Computed values

formula	space group	method	C11 [GPa]	C12 [GPa]	C13 [GPa]	C22 [GPa]	C23 [GPa]	C33 [GPa]
Cu₂MnO₅	P1̄	r2SCAN+U	148	74.2	70.4	154	71.6	174